{"compound": "the reaction Ta(CH3)3Cl2* → Ta(CH2)(CH3)2Cl2* + H* on Si-terminated TaSi2(10-12) precovered with 13.8 H per nm²", "system": "1.53 nm² cell", "method": "harmonic transition-state theory on RPBE//rev-vdW-DF2", "remark": "the surface itself rearranges; may be too fast, as any rise to the separated fragments isn't counted; the reactant is unbound in this method, so this means little", "log10 of the rate constant of the forward reaction in s⁻¹ at 200 °C": -11.2, "log10 of the rate constant of the forward reaction in s⁻¹ at 300 °C": -7.2, "log10 of the rate constant of the forward reaction in s⁻¹ at 400 °C": -4.4}
{"compound": "antiferrodistortive SrTiO₃", "system": "substitutional mercury impurity at the titanium site (Hg(Ti)), charge -1, spin 1/2, about C1 symmetry, nucleus: O with 1 Ti at 1.91 Å, 1 Hg at 2.09 Å and 4 Sr at 2.56 to 3.04 Å, 2.09 Å from the atom with the most spin, mean of 2 alike", "method": "r2SCAN on HSE06 geometries", "remark": "this charge is never the stable one; some of the distortion may be the host's own; in a test radical the isotropic part was over 25% off the all-electron value", "¹⁷O Fermi contact term [MHz]": -56.8, "axial component of the ¹⁷O hyperfine tensor, (A∥ − A_iso)/2 [MHz]": -26.9}